Calculated properties

| crystal | symmetry | system | theory | remark | result |
|---|---|---|---|---|---|
| LaO₈Si₂Ta (100) surface | I4̄m2, No. 119 | 3.4 Å thick film | HSE06@PBE | - | CBM depth below vacuum 4.16 eV |
| AlBNP (112̄0) surface | P3m1, No. 156 | 7.9 Å thick film | HSE06@PBE | - | CBM depth below vacuum 3.13 eV |
| Ag₁₁CuSn₄ | Pmm2, No. 25 | - | GGA-PBE | - | lattice parameter a 4.796 Å; b-axis lattice constant 6.057 Å; cell parameter along the c axis 10.49 Å |
| TaW₂ (101̄0) surface | P3̄m1, No. 164 | 7.9 Å thick film | revPBE | - | workfunction 4.15 eV |
| Nb3Sn | Pm-3m | (111) surface, 9.6 Å film | GGA-PBE | - | specific surface energy 1.65 J/m^2 |
| Ge₃O₉Sb₂ | P6₃/m, No. 176 | - | r2SCAN+rVV10 | doubtful: it includes the strain energy of another functional's geometry | ΔEf -1.73 eV per atom |
| HfZrN2 | P-6m2 | - | GGA-PBEsol | - | elastic tensor component C33 561.7 GPa; elastic tensor component C44 128.0 GPa; νH 0.249; polycrystalline P-wave velocity 6.802 km/s; speed of sound (shear waves, polycrystal) 3.930 km/s; Debye temperature from elastic constants 574.1 K |
| Ge₃Si₃Sn₂ | P1, No. 1 | Sb substitutional on Ge (site 2 of 6), 1/12 substitution | GGA-PBEsol | - | density of states within about 0.4 eV of the Fermi energy 0.130 states/eV per atom |